Task: estimate the DFT-r2SCAN result for NpN2 (Fm-3m).
Answer: magnetization 0.33 T and spin polarization at EF 100 %

Task: estimate the DFT-r2SCAN result for MnFeGe (Pnma).
Answer: partial DOS of Mn 3d states at EF per eV and Mn atom 0.55, partial DOS of Fe 3d states at EF per eV and Fe atom 0.50, partial DOS of Ge 4s states at EF per eV and Ge atom 0.050 and partial DOS of Ge 4p states at EF per eV and Ge atom 0.25